Computed values

formula; symmetry; method; remark; result
Cs3PaS8; I-42m; r²SCAN+rVV10; -; energy separation between the two highest valence bands 0.22 eV
La10Sn3Sb3; P-62m; r2SCAN; -; total DOS at the Fermi energy calculated with SOC 0.62 per eV per atom
Ca2InOsO6; P21/c; HSE06; -; computed band gap Eg 2.36 eV
Tl5YCl8; C2; r²SCAN+rVV10; -; ΔHf -1.63 eV/atom
K2Cu2ZrTe4; C222; r²SCAN+rVV10; -; "modulus of the zirconium nuclear quadrupole coupling e²Qq/h 12.4 MHz; highest Zr NQR frequency 3.72 MHz; EFG Vzz (Te) 16.6 ×10²¹ V/m²; EFG asymmetry parameter η at the Te site 0.78"
K2Ag2ZrSe4; C222; r²SCAN + spin-orbit coupling; -; r2SCAN gap with SOC 1.98 eV
TaZnGa2; I-4m2; r2SCAN; metallic, and in good metals electrons carry most of the heat; "bulk-to-shear modulus ratio 1.57; longitudinal elastic wave velocity (vl) 5.02 km/s; shear sound velocity 2.94 km/s; vm 3.26 km/s; Debye temp. 390 K; amorphous limit of the lattice thermal conductivity 0.98 W m-1 K-1"
Ba2Pd6BAs; R-3m; r2SCAN; -; "bare Drude plasma energy 2.48 eV; energy of the lowest-lying plasmon 11.24 eV; solar-weighted absorptance of an optically thick sample 49 %; daylight transmission at 10 nm thickness 34 %; hyperbolic bandwidth 0.00 eV; mean ε2 over 800–2500 nm (interband only, no Drude term) 27"
Ag2BiF5; Pnma; r²SCAN shifted to the HSE06 gap; -; "refractive index at 589 nm for light polarized along a 1.84; index of refraction along b at a wavelength of 589 nm 1.83; c-axis refractive index at 589 nm 1.84"
Pb4SeBr6; Imm2; r²SCAN+rVV10; -; ΔHf -0.96 eV/atom
MgAg2Ga6; P21/c; r2SCAN; -; "Bader partial charge averaged over Mg sites 1.50 e; Bader partial charge averaged over Ag sites -0.52 e; Bader partial charge averaged over Ga sites -0.08 e"
Rb3HgMn2Cl9; P-3m1; HSE06; -; largest unsigned sphere-projected magnetic moment among manganese sites 4.45 Bohr magnetons
KBa2ReO6; P21/c; r2SCAN; -; "me*[010] 1.2 mₑ; electron mass in a direction 3° away from the perpendicular to the b–c plane 1.2 mₑ; effective mass of electrons at an angle of 3° to the crystallographic c axis 1.9 mₑ"
Gd6Mg23C; Fm-3m; r2SCAN; -; "nearest-neighbour bond length d(Gd–C) 2.55 Å; Mg–Mg nearest-neighbor distance 2.91 Å"
Na2LiVCl6; R3; r²SCAN+U; -; electron effective mass m* 8.20 mₑ
SrMgGe3; Cmcm; r2SCAN; -; "Fermi-level DOS projected onto Sr 4d orbitals (per eV per Sr atom) 0.27; Fermi-level DOS projected onto Ge 4s orbitals (per eV per Ge atom) 0.043; Fermi-level DOS projected onto Ge 4p orbitals (per eV per Ge atom) 0.31"
Ca6Sb3O2; I4/mmm; r²SCAN+rVV10; -; "nearest-neighbour bond length d(Ca–O) 2.27 Å; nearest-neighbour bond length d(Ca–Sb) 3.18 Å"
NH4Al(BH4)4; Fddd; r²SCAN+rVV10; -; "m*_DOS (electrons) 2.2 mₑ; effective density of states in the conduction band at room temperature 8.4e+19 cm^-3; energy difference between the first and second conduction bands 0.00 eV; hole effective mass 4.1 mₑ; hole DOS effective mass 5.2 mₑ; effective density of states in the valence band at room temperature 3e+20 cm^-3"
AgGa8Al2; P4/mmm; r2SCAN; -; "nearest-neighbour bond length d(Ag–Ga) 2.75 Å; nearest-neighbour bond length d(Ga–Al) 2.83 Å; Ga–Ga nearest-neighbor distance 2.83 Å"
Ni8P2S; C2/m; r2SCAN; -; "EFG Vzz (P) -1.62 ×10²¹ V/m²; EFG asymmetry parameter η at the P site 0.35; EFG Vzz (S) 2.48 ×10²¹ V/m²; EFG asymmetry parameter η at the S site 0.53; modulus of the sulfur nuclear quadrupole coupling e²Qq/h 4.16 MHz; highest S NQR frequency 2.18 MHz"
hexagonal BaTiS3; P63/mmc; r2SCAN; elastically unstable; "second-order elastic constant C11 88.8 GPa; second-order elastic constant C12 33.2 GPa; second-order elastic constant C13 17.9 GPa; second-order elastic constant C33 130 GPa; second-order elastic constant C44 -4.9 GPa"
K3Li2ScF9; P-3m1; r2SCAN; -; "Curie temp. 137 K; mean-field critical temperature 345 K; Curie-Weiss temperature θCW 345 K; magnon band width 921 meV"
Ca3La2Ir3O14; C2/m; r2SCAN; -; "shear modulus 75.4 GPa; modulus of elasticity 194 GPa; Poisson ratio (ν) 0.29; density 6.85 g/cc; bulk modulus 150 GPa; universal elastic anisotropy (AU) 0.16"
Sr2NiRuO6; Fm-3m; r²SCAN+U; -; "EFG Vzz (Sr) 0.00 ×10²¹ V/m²; EFG Vzz (Ni) 0.00 ×10²¹ V/m²; EFG Vzz (Ru) 0.00 ×10²¹ V/m²; EFG Vzz (O) 6.80 ×10²¹ V/m²; EFG asymmetry parameter η at the O site 0.00; modulus of the oxygen nuclear quadrupole coupling e²Qq/h 4.21 MHz"
LaPtSb; P3m1; r²SCAN+rVV10; -; "reflectance dip wavelength 620 nm; reflectivity at the dip 38 %"
Ti3Rh4Cu; P4/mmm; r2SCAN; -; "shear modulus 45.7 GPa; modulus of elasticity 128 GPa; Poisson ratio (ν) 0.40; density 9.09 g/cc; bulk modulus 208 GPa; universal elastic anisotropy (AU) 4.6"
Zr3Ir; Cmcm; r2SCAN; -; "total DOS at the Fermi energy calculated with SOC 1.13 per eV per atom; binding energy per atom relative to free atoms (SOC included) 6.31 eV/atom"
Fe5Rh; Cmmm; r2SCAN; -; "ε′(633 nm) -3.9; ε2 at 633 nm 23"
ScAuAl4Ge2; R-3m; r2SCAN; -; "EFG Vzz (Sc) 0.06 ×10²¹ V/m²; EFG asymmetry parameter η at the Sc site 0.00; modulus of the scandium nuclear quadrupole coupling e²Qq/h 0.330 MHz; highest Sc NQR frequency 0.071 MHz; EFG Vzz (Ge) -1.93 ×10²¹ V/m²; EFG asymmetry parameter η at the Ge site 0.00"
K3SrNp2O9; P3m1; r²SCAN+U; -; net magnetization 0.07 μB/atom
Rb2LiTiF6; Immm; HSE06; -; largest unsigned sphere-projected magnetic moment among titanium sites 0.72 Bohr magnetons
Tl3CrNp2Te6; C2/m; r²SCAN+rVV10; -; net magnetization 0.92 μB/atom